Calculated properties

When a perovskite cell of 8 SrTiO3 units with co-substitution of 6 Sr by La and 6 Ti by Al (one quasi-random cell, stress-free, space group Ama2, pseudocubic axes a ≤ b ≤ c) is calculated with PBEsol on r2SCAN+rVV10 geometries (remark: not checked against measurements), the a-axis Born effective charge averaged over the Al atoms is 2.95 e, the mean Al BEC along b is 3.22 e, the site-averaged BEC of Al along c is 3.22 e, the a-axis Born effective charge averaged over the Ti atoms is 6.62 e, the mean Ti BEC along b is 5.30 e and the site-averaged BEC of Ti along c is 5.30 e.
When a perovskite cell of 8 CaTiO3 units with co-substitution of 6 Ca by La and 6 Ti by Al (one quasi-random cell, stress-free, space group Amm2, pseudocubic axes a ≤ b ≤ c) is calculated with PBEsol on r2SCAN+rVV10 geometries (remark: not checked against measurements), the a-axis Born effective charge averaged over the Al atoms is 2.93 e, the mean Al BEC along b is 3.21 e, the site-averaged BEC of Al along c is 3.21 e, the a-axis Born effective charge averaged over the Ti atoms is 6.63 e, the mean Ti BEC along b is 5.19 e and the site-averaged BEC of Ti along c is 5.19 e.
When anatase TiO2 with 2 Al for Ti and 2 Cl for O in 8 formula units (lowest arrangement found, stress-free, space group P-1, the ideal anatase cell's axes a ≤ b) is calculated with PBEsol on r2SCAN+rVV10 geometries (remark: not checked against measurements), the a-axis Born effective charge averaged over the Al atoms is 3.74 e, the mean Al BEC along b is 3.72 e, the site-averaged BEC of Al along c is 2.59 e, the a-axis Born effective charge averaged over the Ti atoms is 5.62 e, the mean Ti BEC along b is 5.51 e and the site-averaged BEC of Ti along c is 4.07 e.
We ran PBEsol on r2SCAN+rVV10 geometries on Al-doped rutile TiO2 with 2 Al replacing Ti and 1 O vacancy per 16 formula units (most stable configuration found, (110)-oriented film coherently strained on MoO2, C2 symmetry, ideal rutile axes with a ≤ b) (remark: not checked against measurements; the rutile cell can't hold a distortion that may lower it; for one orientation of the dopants) and found that its a-axis Born effective charge averaged over the Al atoms is 3.67 e, its mean Al BEC along b is 3.67 e, its site-averaged BEC of Al along c is 3.59 e, its a-axis Born effective charge averaged over the Ti atoms is 5.07 e, its mean Ti BEC along b is 5.07 e and its site-averaged BEC of Ti along c is 7.03 e.